Computed values

According to DFT (LDA), a two-dimensional (2D) nanosheet of rhombohedral MnBi2S2Te2 (R3m) (2 layers) (remark: doubtful) has an E_vac − E_F of 3.8 eV.
According to BLYP, the (111) surface of cubic W3Ag (Pm-3m) (4.6 Å film) has an E_vac − E_F of 4.1 eV.
Measurements on Al (Fm-3m) find a work function of 4.28 eV (clean metal electrode). At the DFT-PBEsol level, the (0001) surface of dhcp Al (16.5 Å film) shows an E_vac − E_F of 4.2 eV.
At the DFT (r2SCAN) level, the (100) surface of tetragonal LuNi2B2C (I4/mmm) (3.4 Å film) shows an E_vac − E_F of 4.6 eV.